We ran vdW-DF-cx on 3R-MoSe2 [R3m] (-1% uniaxial strain along [0001]) and found that its directional harmonic mean hole mass ⟨1/mh*⟩⁻¹ is 0.949 m_e. Experimentally, MoSe2 (phase not stated) has a hole mass of 0.75 m_e (monolayer, spin-resolved, heavier of two spin-split valence bands).
When Cd2Zn4S5Te [P3, trigonal] is calculated with PET-OMAD-S (machine-learned potential), the compression modulus is 65 GPa.
When aluminum selenide (Al2Se3) [I41md, tetragonal] is calculated with HSE06, the crystallographic density Dx is 3.465 g/cm3, the average distance from each atom to its closest neighbor is 2.368 Å, the lattice parameter a is 7.087 Å, the lattice parameter c is 11.10 Å and the mean first-shell distance at the Se site is 2.410 Å. When Al2Se3 (wurtzite, P63mc) is measured, the density is 3.9 g/cm³.
We ran PBEsol on Hf2CTe [P63/mmc] and found that its wavenumber of the lowest-lying optical phonon at the Brillouin zone centre (negative if imaginary) is 67.86 cm^-1.
When CrRu5 [Cmmm] is calculated with MACE-MPA-0 (machine-learned potential), the atomic volume is 13.7 Å3/atom.
When Hg7Cu [Fmmm, orthorhombic] is calculated with HSE06, the formation energy from the elements is 0.09 eV/atom.
We ran PBEsol on Fe3Co3PdNi5 [Pmm2] (at 16 GPa) and found that its maximum first-shell Co–neighbour separation r_max is 2.518 Å and its ΔV/V0 is -5.996 %.
When face-centered cubic argon is calculated with rVV10, the strong optical absorption onset E_onset at 10 μm⁻¹ is 8.966 eV, the reflectivity at 589 nm is 3.247 %, the index of refraction at 589 nm is 1.440, the imaginary part of the refractive index at 589 nm is 0.000, the index of refraction at 193 nm is 1.534 and the imaginary part of the refractive index at 193 nm is 0.000. In the lab, it shows a refractive index of 1.29 (solid, 20 K).
When ordered Cd0.6Hg0.4S0.2Se0.8 [R3m, rhombohedral] (+2% axial strain in the [0001] direction) is calculated with r2SCAN (remark: doubtful: the gap is so narrow that the bands may be crossed or inverted), the computed band gap Eg is 0.05 eV.
We ran rVV10 on C4H6S2 [P21/c, monoclinic] and found that its atomic volume is 11.4 Å3/atom.
We ran HSE06 on LuTaSe4 [P2/c, monoclinic] (sheared by +1.8% between the [001] and [010] axes) and found that its computed band gap Eg is 1.17 eV.
When MgZnSiAl2 [I4mm, tetragonal] (with the lattice vectors of MgZnGaAl2) is calculated with HSEsol, the computed band gap Eg is 0.00 eV.
When SbAs3Se6 [P21/m] (+1.6% uniaxial strain along [100]) is calculated with HSE06+D3, the computed min. direct gap is 1.184 eV, the ΔE vs. the undeformed cell is 0.429 meV per atom and the applied uniaxial stress (σ > 0 for tension) is 0.348 GPa.
When V3Ru2Fe2 [C2/m] (spins parallel) is calculated with r2SCAN (remark: doubtful), the atomic volume is 13.0 Å3/atom.
We ran PBEsol on Ru2Ir9Co [P4/mmm] (+2.4% biaxial strain in the (001) plane) and found that its electronic density of states near the Fermi level (within about 0.4 eV) is 1.072 states/eV per atom, its spin polarization near EF is -0.28 %, its ΔE vs. the undeformed cell is 30.00 meV per atom and its ⟨σ∥⟩ (tension positive) is 14.29 GPa.
When xenon (Xe) [P63/mmc, hexagonal] is calculated with LDA, the atomic volume is 49.3 Å3/atom.
When Ti6IrCu [I4/mmm, tetragonal] is calculated with WC, the electronic density of states near the Fermi level (within about 0.2 eV) is 1.000 states/eV per atom.
When LaRhGa [P-62m] is calculated with MACE-MPA-0 (machine-learned potential), the wavenumber of the lowest-lying optical phonon at the Brillouin zone centre (negative if imaginary) is 72.40 cm^-1.
When Ba2RuZnO6 [Fm-3m, cubic] is calculated with SevenNet-0 (machine-learned potential) (remark: not the ground state), the atomic volume is 13.7 Å3/atom.
We ran PBEsol on ordered In0.5Al0.5Sb [R3m, rhombohedral] ((0001) in-plane biaxial strain of +2%) (remark: without LO-TO splitting) and found that its highest Γ-point phonon frequency is 302 cm^-1.
When Ca2Rh3P [R-3m, rhombohedral] is calculated with MS0, the atomic volume is 16.8 Å3/atom.
When RaSnH6 [R-3, rhombohedral] is calculated with r2SCAN, the formation energy from the elements is -0.07 eV/atom.
We ran PBEsol on tin dioxide (SnO2) [P21/c, monoclinic] and found that its computed band gap Eg is 0.53 eV. As measured, SnO2 (phase not stated) has a band gap of 3.5 eV (approximate value, undoped n-type).
When ScGaNb2O8 [P-1, triclinic] is calculated with r2SCAN (remark: doubtful), the effective mass of electrons is 1.88 m_e.
We ran r2SCAN+D3(BJ) on SbAlCl6 [C2/m, monoclinic] ((010) in-plane biaxial strain of -1%) and found that its atomic volume is 29.0 Å3/atom.
When Ti3Sn [Pm-3m, cubic] ((001) in-plane biaxial strain of -0.8%) is calculated with PBEsol, the atomic volume is 17.3 Å3/atom.
When FeBiTe [P21/c, monoclinic] is calculated with HSEsol, the computed min. direct gap is 0.939 eV.
When Sr4Sc2C [I41/amd, tetragonal] is calculated with SevenNet-l3i5 (machine-learned potential), the compression modulus is 27 GPa.
When CaAuAs [P63mc, hexagonal] is calculated with HSE06 (remark: doubtful: it includes the strain energy of another functional's geometry), the formation energy from the elements is -0.94 eV/atom.
When HfRh5 [Cmmm] (+3% biaxial strain in the (100) plane) is calculated with PET-OMAD-S (machine-learned potential), the ΔE vs. the undeformed cell is 26.48 meV per atom and the ⟨σ∥⟩ (tension positive) is 9.498 GPa.
When ordered Mg0.5Zn0.5LaIn [Cmcm, orthorhombic] is calculated with HSE06, the computed band gap Eg is 0.00 eV.
We ran PBEsol on silver (Ag) ((111) in-plane biaxial strain of -0.75%) (remark: doubtful: the k-mesh, or the interpolation on it, may be too coarse) and found that its ΔE vs. the undeformed cell is 1.149 meV per atom and its ⟨σ∥⟩ (tension positive) is -1.637 GPa.